DFT results

| Compound | Symmetry | Functional | Result |
|---|---|---|---|
| cubic CrGe4 | Im-3m | AM05 | electronic density of states near the Fermi level (within about 0.2 eV) 0.653 states/eV per atom; spin polarisation in the vicinity of the Fermi level 23.34 %; highest spin moment of any atom 1.431 μB |
| CoAl2 | Fm-3m | HSE06 | electronic density of states near the Fermi level (within about 0.2 eV) 0.493 states/eV per atom; Fermi velocity averaged over the Fermi surface 7.417 10⁵ m/s; G_H 51.57 GPa; E_Hill 136.4 GPa; elastic constant C11 207.6 GPa; elastic constant C12 88.72 GPa |